Simulation summary

Formula, Symmetry, Case, Functional, Te-Si bond length (4 nearest Si atoms) [Å], Stretching force constant between tellurium and each of its 4 nearest silicon atoms [eV/Å²]
3C-SiC, "F-43m, #216", "Te_{C}, in the q = +2 charge state", DFT-r2SCAN, 2.34, 14.7